Benchmark for Mn3GeN (I4/mcm)

### Net moment
| source | value | notes |
|---|---|---|
| r2SCAN | 0.65 μB/atom | calculated |
| expt. | 0.158 μB | saturation moment per atom, T4 tetragonal, approximate, extrapolated to 0 K and infinite field |